Calculated properties

With hybrid DFT (HSE06), we obtain for an Ar interstitial (Ar_i) in ordered Mg0.5Zn0.5O (Pmc21, no. 26) (atomically ordered alloy) (remark: the guest may have taken a host atom's site) a r_min(Ar–Mg), charge state q = +2 of 2.57 Å.